Calculated properties

Zr2AuAg [P4mm], (110) surface, 9.8 Å film
functional: DFT-PBEsol
work function Φ: 4.2 eV

MgHf2O5 [Cmcm], (010) surface, 10.3 Å film
functional: HSE06@PBE
electron affinity χ: 3.2 eV

CaPtZnAl₂ [I4mm], neutral platinum vacancy, calculated in a cell of 25 atoms
functional: DFT-PBEsol
electronic density of states near the Fermi level (within about 0.4 eV): 0.487 states/eV per atom

ZrTiI5Br [Cm]
functional: DFT-r2SCAN
remark: doubtful: the k-mesh, or the interpolation on it, may be too coarse
magnetic moment per atom: 0.1 Bohr magnetons per atom

(112̄0) La₂CuZnSi₂ surface [P6̄m2], 8.3-Å-thick slab
functional: r2SCAN+SOC
work function Φ: 3.4 eV

(101) Rb₄SSe surface [P4/mmm], 18.0-Å-thick slab
functional: DFT (LDA)
electron affinity χ: 1.6 eV

(100) Pd₈InAl₂ surface [C2/m], 6.4-Å-thick slab
functional: DFT-PBEsol
electronic density of states near the Fermi level (within about 0.2 eV): 0.513 states/eV per atom

Ca₂Cu₄GaSi₃ [P4̄m2], neutral silicon vacancy (4-fold site), 30-atom supercell, referenced to the pure elements
functional: DFT-HSE06
remark: doubtful: it includes the strain energy of another functional's geometry
formation energy: 1.3 eV

(010) NaHgSe surface [C2/m], 10.7-Å-thick slab
functional: DFT-HSE06
nearest-neighbor distance averaged over all atoms: 2.604 Å
film thickness (nucleus to nucleus): 8.048 Å
shortest nearest-neighbor distance: 2.466 Å

Fe2Co4CGe2, (101) film, about 12 Å thick ({111} on the underlying cubic axes)
functional: DFT-HSE06
theoretical band gap E_g: 0.0 eV

InGa₄P₃NSb [Cm]
functional: DFT-PBEsol
energy relative to the composition-weighted average of InGa₄P₄Sb and InGa₄N₄Sb in their Cm forms: 25.43 meV atom⁻¹

Cu₂SnCl₆ [R3], iodine substituting for chlorine (site 2 of 2), 1 in every 24 substituted
functional: DD-r2SCANH
remark: doubtful
theoretical largest gap near E_F: 2.732 eV

infinite-layer CaCuO₂, nitrogen substituting for oxygen, 1 in every 16 substituted
functional: BEEF-vdW
remark: doubtful: it includes the strain energy of another functional's geometry
substitutional energy: 4.6 eV

Mn₂FeCo [Pmm2], copper substituting for iron, 1 in every 8 substituted
functional: DFT-r2SCAN
a-axis lattice constant: 2.442 Å
lattice parameter b: 3.889 Å
length of lattice vector c: 4.275 Å
average distance from the dopant site to its 12 nearest neighbors: 2.457 Å
volumetric strain based on volume per atom: 0.507 %

Sr₂Ni₃, (100)-oriented slab, approximately 8 Å thick, with Ca on the outermost Sr sites
functional: HISS
remark: doubtful: the cells may be in different spin or electronic states, so their differences needn't come from the stated change
work function Φ: 2.9 eV

Sc₆AlN₇ [C2/m]
functional: SevenNet-l3i5+D3(BJ) (machine-learned potential)
average volume per atom: 11 Å3/atom

Y₄Ni₂SnGe₄ [P1̄], gallium substituting for germanium (8-fold site), 1 in every 12 substituted
functional: DFT-r2SCAN
electronic density of states near the Fermi level (within about 0.4 eV): 0.410 states/eV per atom

Ta₂W₃S₅Se₅ [Cm]
functional: HSE06+D3(BJ)
electronic density of states near the Fermi level (within about 0.4 eV): 0.144 states/eV per atom

WMo₃Se₈ [P6̄m2], phosphorus substituting for selenium (site 3 of 4), 12.5% P doping
functional: rVV10
remark: doubtful
total spin moment per cell: 0.200 μB
maximum site-projected spin moment: 0.062 μB

TaIr [Pmma], Mg substituting for Ir (site 1 of 2), 1 in 12
functional: DFT-PBEsol
electronic density of states near the Fermi level (within about 0.4 eV): 0.772 states/eV per atom

Sr₂SiO₄ (distrontium silicate) [Fddd]
functional: AM05
m_e*: 0.42 mₑ

Ta4Al5 [I4/mmm], (110) surface, 12.5 Å film
functional: LDA (VWN)
theoretical band gap E_g: 0.0 eV

chalcopyrite GaAlAs2 [I-42d], (110) surface, 14.0 Å film
functional: DFT-PBEsol
valence band maximum below the vacuum level: 5.1 eV

HfZr3N [Pm-3m]
functional: DFT-HSE06
electronic density of states near the Fermi level (within about 0.4 eV): 0.661 states/eV per atom

Au₉CuIn₂ [P4/mmm], neutral indium on the gold site (site 4 of 4), calculated in a cell of 24 atoms
functional: DFT-r2SCAN
remark: doubtful
electronic density of states near the Fermi level (within about 0.4 eV): 0.322 states/eV per atom

(101̄0) Pd₂Bi surface [P6̄2m], 20.0-Å-thick slab
functional: DFT-PBEsol
work function Φ: 4.5 eV

(112̄0) ScBN₂ surface [P3m1], 4.6-Å-thick slab
functional: DFT-r2SCAN
theoretical band gap E_g: 1.6 eV

NiCuTe, (001) film, about 12 Å thick (on the ordered crystal's own axes), with Mn for the outermost Cu
functional: DFT-PBEsol
theoretical band gap E_g: 0.0 eV

(100) LaSnSe surface [I4/mmm], 6.3-Å-thick slab
functional: DFT-r2SCAN
theoretical band gap E_g: 0.0 eV

Sr2LuBiO6 [C2/m], Cd substituting for Lu, 1 in 4
functional: DFT-PBEsol
remark: doubtful: the moment doesn't fit the electron count, so bands are partly filled on this k-mesh
total spin moment per cell: 0.748 μB
maximum site-projected spin moment: 0.069 μB

(100) WZnAl₂ surface [I4̄m2], 3.7-Å-thick slab
functional: DFT-PBEsol
theoretical band gap E_g: 0.0 eV

Sn₄PtSe₁₀ [P3̄m1], neutral native selenium interstitial, 45-atom supercell, referenced to the pure elements
functional: rVV10
remark: doubtful: the cells may differ in a second way, such as a distortion that only some of them made, so their differences needn't come from the stated change
formation energy: 0.8 eV